First-principles data

Task: estimate the r2SCAN+rVV10 result for the reaction MoO2(acac)* + H2 → MoHO2* + Hacac on β-Si3N4(0001) with 6.0 OH and 6.0 NH per nm², carrying the product of O-H* + MoO2(acac)2 → O-MoO2(acac)* + Hacac (slab cell with a surface area of 1.50 nm²) (remark: the slab has a lower form).
Answer: d(Mo–H) of the new bond in the product 1.72 Å